Calculated properties

PBEsol gives monolayer α-In2Se3-type Ga2SSe2 whose planes run S, Ga, Se, Ga, Se from the bottom (AbCaB structure with sixfold metals and centred central anion on the polar form's lattice, measured from the polar form whose fourfold metal lies below) (remark: not checked against measurements) an E − E_polar of 293.32 meV per 5-atom cell. optB86b-vdW gives an antiparallel bilayer of GaSe-type AlSe on PtSe2 in AbC CbbC stacking (sites lettered from the bottom, anions in capitals, strained to a common lattice) (remark: not checked against measurements) a potential step ΔV (upper minus lower vacuum) of 111.9 mV.